First-principles data

## (-111)-oriented monoclinic ZrO2 after surface hydroxylation (4.5 × 10¹⁴ OH/cm² in bridging sites), surface Zr atom (bonded to 6 O, and to O of the adsorbate; 1.6 Å below the adsorbate-free surface's top heavy atom) beside reacted BuPO3H2 (split into C4H10O3P (on Zr) and H (on O)), at a coverage of 0.75/nm²
PBEsol ΔSCF on r²SCAN+rVV10 geometries results
remark: its lab check passed, but had no case like this; its calibration, in a metal, may not carry over; other products may be lower; less sure for a transition metal in a compound
EB(Zr 3d5/2) (adsorbate-free surface E_vac = 0, calibrated to one experimental line): 185.57 eV